| crystal | symmetry | system | theory | remark | result |
|---|---|---|---|---|---|
| IrPTe | Pmn2_1 | (010) surface, 4.9 Å thin film | r²SCAN | doubtful | work function 4.90 eV |
| Bi2PbPo4 | R-3m | neutral Pb-on-Bi antisite, 28 atoms per supercell, pure elements as reference | PET-MAD-S 1.6 (machine-learned potential) | doubtful: it includes the strain energy of another functional's geometry | formation energy -0.18 eV |